{"formula": "diamond cubic Si", "sg": "Fd-3m, no. 227", "case": "point defect Se_Si, charge +1, spin 1/2, about Td symmetry, nucleus: Si with 4 Si at 2.36 Å, 5.83 Å from the atom with the most spin, mean of 12 alike", "xc": "hybrid DFT (HSE06)", "remark": "the isotropic part lacks core polarization", "²⁹Si isotropic hyperfine coupling constant [MHz]": -13.0, "silicon-29 dipolar hyperfine coupling constant (A∥ − A_iso)/2 [MHz]": -0.40}
{"formula": "β-N4Si3", "case": "point defect As_N, charge -1, spin 1/2, on the N site with 3 Si at a mean 1.74 Å, about C1 symmetry, nucleus: Si with 4 N at 1.70 to 1.73 Å, 4.75 Å from the atom with the most spin", "xc": "PBEsol on HSE06 geometries", "remark": "this charge is never the stable one; the isotropic part lacks core polarization", "²⁹Si isotropic hyperfine coupling constant [MHz]": -83.4, "silicon-29 dipolar hyperfine coupling constant (A∥ − A_iso)/2 [MHz]": -3.37}
{"formula": "4H-CSi", "case": "P_Si-Vac_Si complex, 4H polytype, charge 0, spin 3/2, on the hexagonal site of Si and the quasi-cubic site of Si, about Cs symmetry, nucleus: Si with 4 C at 1.84 to 1.90 Å, 3.71 Å from the atom with the most spin, mean of 2 alike", "xc": "PBEsol on HSE06 geometries", "remark": "the isotropic part lacks core polarization", "²⁹Si isotropic hyperfine coupling constant [MHz]": 7.15, "silicon-29 dipolar hyperfine coupling constant (A∥ − A_iso)/2 [MHz]": -0.22}